DFT results

Compound, Space group, System, Theory, Remark, Result
CuCdAlS3, Cm, -, DFT (LDA), -, directionally averaged hole effective mass (harmonic mean) 0.896 m_e
LuFClI, R3m, -, SG4, doubtful, directionally averaged hole effective mass (harmonic mean) 0.598 m_e
Mg2PdO4, "Cmmm, #65", -, vdW-DF3-opt2, -, directionally averaged hole effective mass (harmonic mean) 1.921 m_e
Ca2Bi2O7, "P-1, #2", -, DFT-PBEsol, doubtful, directionally averaged hole effective mass (harmonic mean) 3.180 m_e
MgAgAlTe3, "Cm, #8", -, vdW-DF, -, directionally averaged hole effective mass (harmonic mean) 0.733 m_e
MgBeGe2As4, "I-4, #82", -, optPBE-vdW, -, directionally averaged hole effective mass (harmonic mean) 0.144 m_e
Ba2ZnO3, "Cmc2_1, #36", -, DFT-PBEsol, -, directionally averaged hole effective mass (harmonic mean) 1.203 m_e; shear modulus (VRH average) 26.09 GPa; aggregate Young's modulus Y (VRH) 69.01 GPa; Voigt-Reuss-Hill Poisson ratio ν_VRH 0.323; polycrystalline longitudinal sound velocity 4.056 km s⁻¹
SrCaCdI6, "P312, #149", -, DFT (LDA), -, directionally averaged hole effective mass (harmonic mean) 0.590 m_e; shear modulus (VRH average) 6.87 GPa; aggregate Young's modulus Y (VRH) 17.91 GPa; highest Γ-point phonon frequency of the simulation cell 187.7 cm-1; Ca2CdI6–Sr2CdI6 mixing energy (P-31m endmembers as reference) 1.308 meV per atom; Voigt-Reuss-Hill Poisson ratio ν_VRH 0.303
MoInO4, "Cmmm, #65", -, DFT-r2SCAN, -, directionally averaged hole effective mass (harmonic mean) 1.457 m_e
half-Heusler LiCaP, -, -, DFT-r2SCAN, doubtful, directionally averaged hole effective mass (harmonic mean) 2.250 m_e
SrIn2PbCl6, "R3, #146", -, vdW-DF, -, directionally averaged hole effective mass (harmonic mean) 3.382 m_e
K4CdAs2, "R-3m, #166", 6 GPa, DFT-PBEsol, doubtful, directionally averaged hole effective mass (harmonic mean) 1.941 m_e
Ba2Bi2O2Se3, "C2/m, #12", -, DFT-PBEsol, doubtful, directionally averaged hole effective mass (harmonic mean) 0.556 m_e
CdIn2SiP4, I-42m, -, DFT-PBEsol, -, directionally averaged hole effective mass (harmonic mean) 0.337 m_e; shear modulus (VRH average) 35.48 GPa; aggregate Young's modulus Y (VRH) 91.73 GPa; C11 107.6 GPa; C12 55.85 GPa; C13 59.27 GPa
Sn4TiS4Se6, "P3m1, #156", -, rVV10, doubtful: the gap is so narrow that the bands may be inverted, directionally averaged hole effective mass (harmonic mean) 0.903 m_e
MgCaZn3Te5, "Imm2, #44", -, r²SCAN+D3(BJ), -, directionally averaged hole effective mass (harmonic mean) 0.754 m_e
Al2Si2SO5, "Cm, #8", -, AM05, doubtful, directionally averaged hole effective mass (harmonic mean) 2.040 m_e
In2GeI4, "C2/m, #12", -, DFT-PBEsol, -, directionally averaged hole effective mass (harmonic mean) 0.343 m_e; shear modulus (VRH average) 7.26 GPa; aggregate Young's modulus Y (VRH) 18.76 GPa; Voigt-Reuss-Hill Poisson ratio ν_VRH 0.291; polycrystalline longitudinal sound velocity 2.135 km s⁻¹
RaPbSeO6, "P312, #149", -, DFT-PBEsol, doubtful, directionally averaged hole effective mass (harmonic mean) 5.681 m_e
BaAl2S4 (barium thioaluminate), "I422, #97", -, HISS, doubtful, directionally averaged hole effective mass (harmonic mean) 1.647 m_e
Rb4SeTe, "R-3m, #166", -, DFT-r2SCAN, doubtful, directionally averaged hole effective mass (harmonic mean) 2.687 m_e
ZnAl2SnN4, "I-42m, #121", -, r²SCAN+SOC, -, directionally averaged hole effective mass (harmonic mean) 0.485 m_e
CdHgZn3S5, "R3m, #160", -, SG4, -, directionally averaged hole effective mass (harmonic mean) 0.391 m_e
AsCl2Br, "P1, #1", -, DFT-r2SCAN, -, directionally averaged hole effective mass (harmonic mean) 1.109 m_e